DFT results

Task: estimate the vdW-DF2 result for EtOH adsorbed on TiN(111), with a full layer of O in the places of the next N (molecularly adsorbed at 1.08 per nm²) (remark: the slab relaxes otherwise than in r2SCAN+rVV10; an idealized termination).
Answer: shortest bond from adsorbate O to surface Ti 2.11 Å